Simulation summary

Task: estimate the r2SCAN+rVV10 result for Tl2Cu2GeTe4 [Fmm2, No. 42].
Answer: real part ε_1 of the complex permittivity for 633 nm light 12 and imaginary part of the relative permittivity at 633 nm 13

Q: What does r2SCAN meta-GGA give for Li4Ba2GeSi [Pmm2, No. 25]?
A: The real part ε_1 of the complex permittivity for 633 nm light is 9.4 and the imaginary part of the relative permittivity at 633 nm is 14.

Q: What does r2SCAN meta-GGA give for LaHfAuAs3 [P21/m]?
A: The real part ε_1 of the complex permittivity for 633 nm light is 13 and the imaginary part of the relative permittivity at 633 nm is 12.

Task: estimate the r2SCAN meta-GGA result for Ga3Sn4 [C2/m, No. 12].
Answer: real part ε_1 of the complex permittivity for 633 nm light -45 and imaginary part of the relative permittivity at 633 nm 16

Q: What does r2SCAN+rVV10 give for BaSr2Pd2 [Cmc21]?
A: The real part ε_1 of the complex permittivity for 633 nm light is -2.2 and the imaginary part of the relative permittivity at 633 nm is 9.9.

Task: estimate the r2SCAN meta-GGA result for Ta3Nb4Pd [Pmmm, No. 47].
Answer: real part ε_1 of the complex permittivity for 633 nm light -8.3 and imaginary part of the relative permittivity at 633 nm 23

Q: What does r2SCAN meta-GGA give for La2SiBC [P21/m, No. 11]?
A: The real part ε_1 of the complex permittivity for 633 nm light is 3.6 and the imaginary part of the relative permittivity at 633 nm is 11.

Task: estimate the r2SCAN meta-GGA result for Ca2ZnSn [P21/m].
Answer: real part ε_1 of the complex permittivity for 633 nm light -4.1 and imaginary part of the relative permittivity at 633 nm 21